First-principles data

Within r2SCAN+rVV10, CaBeSi2S6 in P1 is found to have a volume per atom of 20.4 Å³/atom.
Within r2SCAN, BSi$_{5}$W$_{3}$ in Cmcm is found to have a volume per atom of 12.6 Å³/atom.
As$_{3}$C$_{8}$Sn$_{3}$Ta$_{3}$Ti$_{9}$ in Pm was studied in r2SCAN, where its volume per atom equals 14.1 Å³/atom.
Within optB86b-vdW, the dysprosium lutetium copper oxide DyLuCu$_{2}$O$_{4}$ in R-3m is found to have a volume per atom of 15.0 Å³/atom.
GeSSe in C2/c was studied in r2SCAN+D4, where its volume per atom equals 26.2 Å³/atom.
Within r2SCAN, ThAuIn intermetallic in F-43m is found to have a volume per atom of 27.3 Å³/atom.
Within r2SCAN+U, Ca3V2O8 in C2/m is found to have a volume per atom of 12.9 Å³/atom.
the magnesium tantalum boride Mg$_{2}$TaB$_{4}$ in R-3m was studied in r2SCAN, where its volume per atom equals 11.0 Å³/atom.